Calculated properties

| Formula | Case | Theory | Remark | Result |
|---|---|---|---|---|
| interstitial H near the interface of amorphous SiO2 on amorphous InGaZnO4 | 1.9 Å into the amorphous InGaZnO4 from interface 2, bonded to 1 O at charge +1, bonded to 1 O at charge -1 | DFT-r2SCAN | one site in one model; one charge is only metastable; the glass itself may hold the carrier; the H stays a proton, with its electrons on the stack's own atoms; the same calculation in HSE06 missed its lab check | (+1/-1) charge transition level above the a-InGaZnO$_{4}$ VBM 2.33 eV |
| an O vacancy near the interface of amorphous Al2O3 on amorphous InGaZnO4 | 1.6 Å into the amorphous InGaZnO4 from interface 2, at a site bonded to 2 In + 2 Zn | TASK | one site in one model; the glass itself may hold the carrier; includes a wider rearrangement of the stack; not converged with the cell's size; a lower structure may be missing; the same calculation in HSE06 missed its lab check | (+2/0) charge transition level above the a-InGaZnO$_{4}$ VBM 2.08 eV |
| defect complex V_O + 2 H near the heterointerface of an amorphous HfO$_{2}$ film on amorphous InGaZnO$_{4}$ | depth in a-InGaZnO$_{4}$ = 6.3 Å, relative to interface 1 | HISS | one site in one model; a metastable level in HSE06; the passivant doesn't stay bonded at the defect; includes a wider rearrangement of the stack; the same calculation in HSE06 missed its lab check | (+3/+2) charge transition level above the a-InGaZnO$_{4}$ VBM 1.67 eV |